a-Si3N4 with 4.3 NH2/nm² and 4.3 NH/nm², etch step (*N)2(*NH)SiF + H2O(g) → (*N)2SiF(OH)···*NH2 (H2O adding across the Si-N back bond (to *NH)), initial d(Si–F) = 1.61 Å and d(Si–N) = 1.70, 1.78, 1.82 Å at the reacting Si, cell area 1.16 nm² / r²SCAN+rVV10 (remark: one patch of a glass that a learned potential made; one site of one small amorphous model; the surface is metastable, as it has a lower form) / slab valence band maximum (VBM) including surface states, relative to vacuum, before reaction: -4.74 eV / pre-reaction lowest unoccupied energy level of the slab with respect to vacuum: -0.89 eV / transition-state shift in the cell's outward dipole moment, referenced to the surface before the step: 0.07 e Å / charge q on the reacting Si at the TS geometry by Hirshfeld partitioning: 0.54 e